First-principles data

amorphous SiO$_{2}$ film surface with an areal OH density of 4.1/nm², HCOOH adsorbed, 1.45 nm² cell by rev-vdW-DF2//r²SCAN+rVV10 (remark: not checked against measurements; one patch of a glass that a learned potential made; the slab has a lower form) -> molecular adsorption energy (negative if bound) -0.85 eV